DFT results

Q: What does PBE+D3(BJ) give for a sheet of La2PI2 [P-3m1] (3 layers)?
A: The electron work function is 4.30 eV.

Q: What does SevenNet-l3i5 (machine-learned potential) give for P$_\text{As}^{0}$ in AlGa$_{4}$P$_{3}$As$_{2}$ [Cm, monoclinic] (vs. pure elements, 30 atoms/cell)?
A: The formation energy E$_{f}$ is -0.14 eV.

Q: What does PW91 give for NiPtGe$_{2}$ (010) [Pmn2$_{1}$, orthorhombic] (film thickness 5.6 Å)?
A: The mean density of states in a window of roughly ±0.2 eV centred on E$_{F}$ is 0.592 states/eV per atom.

Q: What does LDA give for a neutral missing selenium atom (site 3 of 3) in MoVSSe3 [P3m1, No. 156] (24-site supercell)?
A: The mean density of states in a window of roughly ±0.4 eV centred on E$_{F}$ is 0.425 states/eV per atom, the spin polarisation in the vicinity of the Fermi level is -15.28 %, the total magnetic moment per cell is 2.647 Bohr magnetons and the largest single-site spin moment (m$_{max}$) is 0.688 Bohr magnetons.

Task: estimate the optB86b-vdW result for Sn3SiGe2 [Imm2].
Answer: mean density of states in a window of roughly ±0.4 eV centred on E$_{F}$ 0.123 states/eV per atom

Q: What does PBEsol give for ordered Ge$_{0.75}$Si$_{0.25}$ (110) [C2/m, monoclinic] (7.6-Å-thick slab passivated with hydrogen)?
A: The surface energy γ relative to the bulk crystal and gas-phase H$_{2}$ is 0.360 J/m².

Q: What does LDA give for Co$_{3}$V (100) [I4/mmm, tetragonal] (film thickness 5.2 Å) (remark: doubtful)?
A: The mean density of states in a window of roughly ±0.2 eV centred on E$_{F}$ is 1.654 states/eV per atom, the spin polarisation in the vicinity of the Fermi level is -34.89 % and the largest single-site spin moment (m$_{max}$) is 1.308 Bohr magnetons.

Q: What does PBE+D3(BJ) give for a 2D sheet of Pd$_{5}$ScI$_{2}$ [I4/mmm, tetragonal] (layer number N = 1)?
A: The average nearest-neighbor distance ⟨d$_{NN}$⟩ is 2.750 angstrom, the distance between the outermost atomic planes is 7.471 angstrom and the lattice constant a is 4.049 angstrom.

Q: What does rev-vdW-DF2 give for a 2D sheet of PtHfS$_{2}$Se$_{2}$ [Pm, monoclinic] (2-layer-thick film)?
A: The average nearest-neighbor distance ⟨d$_{NN}$⟩ is 2.483 angstrom, the distance between the outermost atomic planes is 9.245 angstrom and the average interlayer distance d is 5.955 angstrom.

Q: What does PBE give for Be$_{6}$Te$_{5}$Se [Cm, monoclinic] (remark: doubtful)?
A: The conduction-band effective mass is 0.36 m_0.

Q: What does PET-MAD-S 1.6 (machine-learned potential) give for ordered Cs$_{0.25}$Rb$_{0.75}$F [Pm$\bar{3}$m, cubic]?
A: The shear modulus (VRH average) is 13.03 GPa, the aggregate Young's modulus Y (VRH) is 33.77 GPa, the highest phonon frequency at q = 0 for the cell used in the calculation is 199.5 cm^-1, the mixing enthalpy with respect to Fm$\bar{3}$m RbF and Fm$\bar{3}$m CsF is 15.89 meV atom⁻¹, the Poisson's ratio from the Hill-averaged bulk and shear moduli is 0.295 and the longitudinal sound velocity v$_{l}$ (polycrystalline) is 3.316 km/s.

Task: estimate the SevenNet-0+D3(BJ) (machine-learned potential) result for AlGa$_{3}$As$_{2}$Sb$_{2}$ [P3m1, trigonal] (remark: without LO-TO splitting).
Answer: highest optical phonon frequency at Γ 291 cm^-1

Task: estimate the HSE06@PBE result for a (001)-oriented film of SrTe (strontium telluride) (around 13 angstroms thick, outermost strontium swapped out for tin).
Answer: E$_{vac}$ − E$_{VBM}$ 4.99 eV

Q: What does PBE0@PBE give for a 2D sheet of Ge$_{2}$Bi$_{2}$Se$_{5}$ [P$\bar{3}$m1, trigonal] (layer number N = 1)?
A: The calculated energy gap is 1.60 eV.

Q: What does TPSS give for GeSb$_{2}$Se$_{2}$Te$_{2}$ [R3m, rhombohedral]?
A: The directionally averaged hole effective mass (harmonic mean) is 0.312 m_0.

Q: What does r²SCAN+D3(BJ) give for a 2D sheet of ordered Sn$_{0.5}$Ge$_{0.5}$S$_{2}$ [P2/m, monoclinic] (2-layer-thick film)?
A: The EA is 5.65 eV.

Task: estimate the PBEsol result for In substituting for Ge in Cu3Ge [P-6m2] (1 in 9).
Answer: substitution energy E$_{sub}$ 0.49 eV

Q: What does LDA give for Cd$_{2}$SnTe$_{3}$ (100) [I4/mmm, tetragonal] (film thickness 4.4 Å) (remark: doubtful: it includes the strain energy of another functional's geometry)?
A: The γ$_{surf}$ is 0.33 J/m².

Task: estimate the PET-OMAD-S (machine-learned potential) result for Hg$_\text{Al}$ in ordered Ga$_{0.5}$Al$_{0.5}$As [P3m1, trigonal] (-0.8% biaxial strain in the (0001) plane, 1/9 doping).
Answer: substitution energy E$_{sub}$ 1.56 eV

Q: What does HSE06 give for NbVO$_{4}$ (110) [I4$_{1}$md, tetragonal] (film thickness 9.4 Å) (remark: doubtful: this k-mesh is coarse for a metal)?
A: The E$_{vac}$ − E$_{VBM}$ is 6.98 eV.

Q: What does r²SCAN+D3(BJ) give for a 2D sheet of ordered W$_{0.5}$Mo$_{0.5}$Te$_{2}$ [Cm, monoclinic] (2-layer-thick film)?
A: The calculated lowest direct bandgap is 1.103 eV.

Task: estimate the PBE result for NiPtGeSi (010) [Pmc2$_{1}$, orthorhombic] (film thickness 17.9 Å).
Answer: calculated energy gap 0.00 eV

Q: What does PBEsol give for V$_\text{Cd}^{0}$ in ordered Cd$_{0.75}$Hg$_{0.25}$Se [P$\bar{4}$3m, cubic] (vs. pure elements, 32 atoms/cell)?
A: The formation energy E$_{f}$ is 3.06 eV.

Task: estimate the PET-OMat-S (machine-learned potential) result for a neutral N vacancy in rock-salt HfN [Fm-3m] (32-atom cell, N-rich).
Answer: formation energy E$_{f}$ 3.37 eV

Q: What does PBE give for Al$_{2}$GaP$_{3}$ [P3m1, trigonal] (remark: doubtful: it includes the strain energy of another functional's geometry)?
A: The formation energy from the elements is -0.55 eV/atom.

Task: estimate the PBEsol result for Li$_\text{i}^{0}$ in ordered CdSe$_{0.25}$Te$_{0.75}$ [P3m1, trigonal] (simulation box of 32 atoms).
Answer: maximum host-atom displacement 0.129 angstrom

Q: What does B3LYP give for V$_\text{O}^{0}$ (4-fold site) in AlInO$_{3}$ [P6$_{3}$/mmc, hexagonal] (simulation box of 40 atoms)?
A: The calculated highest occupied to lowest unoccupied eigenvalue gap is 2.195 eV.

Q: What does LDA give for α-PbO2-type SnO2 [Pbcn]?
A: The formation energy from the elements is -1.86 eV/atom.
As measured, SnO2 (tetragonal, P42/mnm) has a formation enthalpy of -580.7 kJ/mol, or -2.006 eV/atom (298 K).

Q: What does PBE give for a 2D sheet of ordered GaSe$_{0.5}$S$_{0.5}$ [P6$_{3}$mc, hexagonal] (2-layer-thick film) (remark: doubtful)?
A: The E$_{vac}$ − E$_{VBM}$ is 5.95 eV.

Task: estimate the PBE result for SnGe$_{2}$SeTe$_{2}$ (11$\bar{2}$0) [P3m1, trigonal] (film thickness 8.4 Å).
Answer: γ$_{surf}$ 0.21 J/m²

Task: estimate the PBEsol result for Sn$_\text{As}$ in ZnSiAsBi [R3m, rhombohedral] (1 of 7 replaced).
Answer: mean density of states in a window of roughly ±0.4 eV centred on E$_{F}$ 0.167 states/eV per atom

Q: What does LDA give for a neutral Sn vacancy in SnGeSeTe [R3m] (28-atom cell, from the pure elements) (remark: doubtful: it includes the strain energy of another functional's geometry)?
A: The formation energy E$_{f}$ is 1.22 eV.